First-principles data

Task: estimate the r2SCAN meta-GGA result for PbMg5TeSSe4 (Cm) (remark: doubtful).
Answer: electron effective mass 0.44 m_e

Task: estimate the PET-OMAD-S+D3(BJ) (machine-learned potential) result for B2Te5 (I4/m).
Answer: volume 23 Å³/atom

Task: estimate the DFT (PBEsol) result for the (001) face of O5TaV (P21/m) (12.4 Å film).
Answer: ionization potential 5.9 eV

Task: estimate the HSE06 hybrid DFT result for W2MoSi6 (C222).
Answer: calculated smallest direct gap 0.998 eV

Q: What does r2SCAN meta-GGA give for Cl substituting for S (site 2 of 2) in 4H-ZnS (P63mc) (under +2.4% of biaxial strain in the (0001) plane, 25% Cl) (remark: doubtful)?
A: The net spin moment of the cell is 0.225 μB and the largest spin moment on one atom is 0.053 μB.

Task: estimate the r2SCAN meta-GGA result for the point defect S_N (next to 3 Nb and 3 Ta) in N3NbTa2 (P-6m2) (1 in 12) (remark: doubtful: it includes the strain energy of another functional's geometry).
Answer: substitution energy 2.7 eV

Task: estimate the r2SCAN meta-GGA result for a slab cut parallel to the (001) plane of AlN (aluminum nitride) (about 8 Å thick).
Answer: ionization potential 5.0 eV

Task: estimate the optB88-vdW result for the (100) face of La3Sc (Imm2) (9.0 Å film).
Answer: work function 3.0 eV

Task: estimate the DFT (PBE) result for the point defect Bi_Mg (site 2 of 3) in ordered Mg0.375Zn0.625O (Imm2) (1 in 6).
Answer: substitution energy 5.2 eV

Q: What does DFT (PBE) give for ZnFeNiO4 (Imma)?
A: The density of states within about 0.4 eV of the Fermi level is 0.443 states/eV per atom and the largest spin moment on one atom is 1.294 μB.

Task: estimate the rVV10 result for a sheet of 3R-MoSe2 (R3m) (2 layers) (remark: doubtful).
Answer: electron effective mass 0.58 m_e

Q: What does WC give for the (0001) face of Ni3Sn (P63/mmc) (6.3 Å film) (remark: doubtful)?
A: The density of states within about 0.2 eV of the Fermi level is 1.055 states/eV per atom.